{"formula": "w-aluminum nitride", "case": "ion: Al, by: vacancy, directions: 1", "xc": "a search for hops corrected in HSE06 (with a learned potential, which alone relaxed some or all structures)", "remark": "here with no correction for the supercell's size", "E_m(V_Al) along the lowest-barrier path (HSE06) [eV]": 2.45}